Formula	Space group	Case	Theory	Remark	Result
calcium ruthenium zinc oxide (Ca2RuZnO6)	I4/m, #87	-	DFT-PBEsol	-	atomic volume 11.3 Å^3/atom
Ga5P3Sb2	R3m, #160	on the lattice of In5P3Sb2	HISS	-	calculated bandgap 0.00 eV
Pb2ZnO2I2	C2/m, #12	-	r2SCAN+rVV10	-	atomic volume 23.9 Å^3/atom
strontium lutetium tungsten oxide (Sr2LuWO6)	C2/m, #12	+6.75% shear strain between [100] and [010]	DFT-PBEsol	without LO-TO splitting	maximum zone-center phonon frequency (no LO-TO splitting) 797 1/cm